Q: What does DFT (PBE) give for NiPdCoFe (No. 47) (ε_biax = -1.5% in the (100) plane)?
A: The mean density of states in a window of roughly ±0.2 eV centred on EF is 0.712 states/eV per atom, the spin polarisation in the vicinity of the Fermi level is -57.49 % and the highest spin moment of any atom is 2.840 μ_B.

Q: What does DFT (PBEsol) give for a two-dimensional structure of BiSbTe3 (remark: doubtful)?
A: The harmonic mean of the directional hole effective masses is 0.253 mₑ.

Q: What does PET-MAD-S 1.6 (machine-learned potential) give for ordered LiTa0.5Nb0.5S3 (No. 146)?
A: The volume is 19 Å³/atom.

Q: What does WC give for a two-dimensional structure of ReWSSe3 (both in-plane lattice constants changed by +3%)?
A: The calculated band gap is 0.0 eV.